PBEsol gives a two-dimensional structure of Sb2Te3 a calculated E_gap of 0.69 eV.

HSE06 gives HfPtS4 [No. 10] a calculated E_gap of 1.34 eV.